Computed values

crystal	space group	case	theory	theoretical band gap Eg [eV]
Heusler Fe2MnSi	-	ε_biax = -1.5% in the (001) plane	PBEsol	0.00
B2IrRuSc	I-4m2	-	r2SCAN	0.00
CdHg7S6Se2	P3m1	-	r2SCAN	0.00
SbSc2Te	Pmmn	keeping the Sc2SbSe lattice	optB88-vdW	0.00
HgSe3Te3Zn5	P3m1	keeping the Cd5HgSe3Te3 lattice	r2SCAN	0.24
TiMo6	Fmmm	-	PBEsol	0.00
Al4NiTi	F222	-	HSE12	0.00
FSe2	C2/m	-	B1WC	0.83